Simulation summary

Formula, Symmetry, Functional, Result
ScMn7Fe5 intermetallic, Cm, r²SCAN, Sc magnetic moment -0.33 Bohr magnetons
FeNi4Cu2 intermetallic, C2/m, r²SCAN, Fe magnetic moment 3.10 Bohr magnetons; Cu magnetic moment 0.04 Bohr magnetons
copper palladium platinum oxide CuPd2PtO6, Cmmm, r²SCAN+U, Cu magnetic moment 0.65 Bohr magnetons
YbCmV2O8, I-4m2, r²SCAN, Yb magnetic moment -0.93 Bohr magnetons; Cm local moment mCm 6.37 Bohr magnetons